First-principles data

With ωB97M-V//ωB97X-D3(BJ), we obtain for the gas-phase dissociation MoCp2(NH2)⁺ → MoCp2 + NH2⁺ (remark: not checked against measurements) a ΔE of dissociation at 0 K of 8.25 eV.
Calculations on the gas-phase dissociation Fe(PF3)2⁻ → Fe(PF3)⁻ + PF3 with ωB97M-V//ωB97X-D3(BJ) (remark: not checked against measurements) yield a ΔE of dissociation at 0 K of 1.39 eV.
With ωB97M-V//ωB97X-D3(BJ), we obtain for the gas-phase release of a singly charged chlorine cation from HfCl2(NH2)2⁺ to form HfCl(NH2)2 (remark: not checked against measurements) a ΔE of dissociation at 0 K of 9.16 eV.
With ωB97M-V//ωB97X-D3(BJ), we obtain for the gas-phase dissociation Ir(EtCp)(CO)2⁺ → Ir(EtCp)(CO)⁺ + CO (remark: not checked against measurements; far from the other functionals) a ΔE of dissociation at 0 K of 2.31 eV.
Calculations on the unimolecular decomposition of the isolated SbCl2(SH) cation to SbCl2 + SH⁺ with ωB97M-V//ωB97X-D3(BJ) (remark: not checked against measurements) yield a ΔE of dissociation at 0 K of 3.32 eV.
Calculations on the gas-phase dissociation CH2=CMeCOOMe⁻ → CH3C(CH2)CO + OCH3⁻ (parent molecule: methyl methacrylate) with ωB97M-V//ωB97X-D3(BJ) (remark: not checked against measurements; the ion is at best metastable) yield a ΔE of dissociation at 0 K of 2.55 eV.
With ωB97M-V//ωB97X-D3(BJ), we obtain for the unimolecular decomposition of the free IrO4 cation to O + IrO3⁺ (remark: not checked against measurements; unsure, as CCSD(T) disagrees) a ΔE of dissociation at 0 K of 2.29 eV.
With ωB97M-V//ωB97X-D3(BJ), we obtain for the gas-phase release of a singly charged chlorine cation from MoCl2(OH)⁺ to form MoCl(OH) (remark: not checked against measurements) a ΔE of dissociation at 0 K of 8.63 eV.